Computed values

compound  symmetry  case  theory  remark  result
ZrHf₃N₄  Pm3̄m  -  PBE  -  average DOS within approximately ±0.4 eV of the Fermi level 0.309 states/eV per atom
GeSi2C2Sn  Cm  -  LAK  -  average DOS within approximately ±0.4 eV of the Fermi level 0.031 states/eV per atom
Ti₂HfN₃  I4/mmm  vanadium replacing Hf, substituted fraction x = 1/5  PBE  -  average DOS within approximately ±0.4 eV of the Fermi level 0.418 states/eV per atom
In₄NP₂Sb  P4̄m2  -  PBE  doubtful  average DOS within approximately ±0.4 eV of the Fermi level 0.135 states/eV per atom
CSi₅  P6̄m2  B replacing Si (site 1 of 5), 10% B doping  GFN1-xTB (tight binding)  -  average DOS within approximately ±0.4 eV of the Fermi level 0.226 states/eV per atom
TaW2ZrSe5S3  Pm  -  LDA  -  average DOS within approximately ±0.4 eV of the Fermi level 0.503 states/eV per atom
TiPtS4  P-3m1  -  LDA  -  average DOS within approximately ±0.4 eV of the Fermi level 0.233 states/eV per atom
Si4GeC3  P-43m  neutral Ge interstitial, 32-atom cell  PBE+D3(BJ)  -  average DOS within approximately ±0.4 eV of the Fermi level 0.102 states/eV per atom
Co₂₁Fe₂B₆  Fm3̄m  neutral vacant B site, 29 atoms/cell  r2SCAN  -  average DOS within approximately ±0.4 eV of the Fermi level 0.918 states/eV per atom; spin polarization near the Fermi level -64.70 %; total magnetic moment per cell 38.49 Bohr magnetons; maximum atom-resolved spin moment 3.119 Bohr magnetons
AuPd₂  Immm  -  r2SCAN  doubtful  average DOS within approximately ±0.4 eV of the Fermi level 0.966 states/eV per atom
Mo₂WNbSe₈  Pmm2  -  optB86b-vdW  -  average DOS within approximately ±0.4 eV of the Fermi level 0.292 states/eV per atom
Cr  Im3̄m  substitutional Fe dopant, substituted fraction x = 1/32  PBE  -  average DOS within approximately ±0.4 eV of the Fermi level 0.834 states/eV per atom; spin polarization near the Fermi level 6.81 %; total magnetic moment per cell 2.289 Bohr magnetons; maximum atom-resolved spin moment 1.614 Bohr magnetons